First-principles data

formula; symmetry; system; method; remark; result; expt.
MgO; Fm-3m; Co on Mg's site; DD-RSH-CAM; "less sure for a partly filled d or f shell; the host's gap may be too wide; this method missed its lab check"; "transition level above valence band (+1/0) 2.96 eV; transition level below conduction band (+1/0) 5.57 eV; transition level above valence band (0/-1) 7.57 eV; transition level below conduction band (0/-1) 0.96 eV"; -
Ge on Sn's site in free-standing monolayer SnO; -; -; r2SCAN+rVV10; such values missed their lab check; "transition level above valence band (0/-1) 3.30 eV; transition level below conduction band (0/-1) 0.12 eV; transition level relative to the vacuum level (0/-1) -2.56 eV"; -
Nb_W point defect in suspended monolayer WSi2N4; -; -; r2SCAN+rVV10; "a carrier spreads over the cell; such values missed their lab check"; "transition level above valence band (0/-1) 0.45 eV; transition level below conduction band (0/-1) 1.79 eV; transition level relative to the vacuum level (0/-1) -4.77 eV"; -
β-Ga2O3; -; interstitial nitrogen (N_i), N↑ − N↓ equivalent to 1 μB at q = +2 and 2 μB at q = +1, higher-lying local minimum at q = +2; HISS; this method missed its lab check; "transition level above valence band (+2/+1) 1.87 eV; transition level below conduction band (+2/+1) 3.52 eV"; -
B-Ta2O5; C2/c; Al on Ta's site; r2SCAN with HSE06 band edges; "the host's gap is unsure; the carriers probably lie mostly on the host's atoms"; "transition level above valence band (0/-1) 0.90 eV; transition level below conduction band (0/-1) 3.84 eV; transition level above valence band (-1/-2) 1.25 eV; transition level below conduction band (-1/-2) 3.49 eV"; -
monoclinic HfO2; -; carbon-on-oxygen substitution (CO), 4-fold Hf-coordinated O site, mean distance 2.20 Å, total magnetic moment 0 μB for q = 0 and 1 μB for q = -1; DD-r2SCAN; one charge is never the lowest (negative U); "transition level above valence band (0/-1) 3.14 eV; transition level below conduction band (0/-1) 3.44 eV"; -
Si-I; -; interstitial manganese (Mn_i), lowest-energy configuration for each charge state; r²SCAN; -; "transition level above valence band (+2/+1) 0.03 eV; pressure coefficient of the transition level's height above the valence band (+2/+1) -21 meV/GPa; pressure coefficient of the transition level's depth below the conduction band (+2/+1) 3 meV/GPa"; Si (Fd-3m): defect level above the valence band 0.25 eV (for Mn, double donor, +/++, interstitial)
N on O's site in amorphous InGaZnO4 of low density (5.24 g/cm³); -; mean over 3 sites with 1 In + 1 Ga + 1 Zn around the replaced O; HSE; "a learned potential made the glass; not checked against measurements, and a related check on crystals missed"; transition level above valence band (+1/-1) 1.23 eV; -
two adjacent Se vacancies on the same face of suspended single-layer 1T-SnSe2; -; -; r2SCAN+rVV10 + SOC; "depends on the cell's size; such values missed their lab check"; "transition level above valence band (+1/0) 0.72 eV; transition level below conduction band (+1/0) 0.36 eV; transition level relative to the vacuum level (+1/0) -5.58 eV"; -
α-GeSe; Pnma, No. 62; aluminum-on-germanium substitution (AlGe); HSE; "a charge may not be stable; not checked against measurements"; "transition level above valence band (+1/0) 0.58 eV; transition level below conduction band (+1/0) 0.77 eV; transition level above valence band (0/-1) 0.72 eV; transition level below conduction band (0/-1) 0.64 eV"; -
monolayer 1T-ZrSe2 (free-standing) containing O2_Se; -; -; rev-vdW-DF2; "depends on the cell's size; the same atoms are lower as another defect; one charge is never the lowest in HSE06 (negative U); such values missed their lab check"; "transition level above valence band (0/-1) 0.15 eV; transition level below conduction band (0/-1) 0.31 eV; transition level relative to the vacuum level (0/-1) -5.62 eV"; -
O2 on Se's site in free-standing monolayer 2H-WSe2; -; -; dielectric-dependent range-separated hybrid r2SCAN; such values missed their lab check; "transition level above valence band (0/-1) 2.46 eV; transition level below conduction band (0/-1) 0.11 eV; transition level relative to the vacuum level (0/-1) -3.30 eV"; -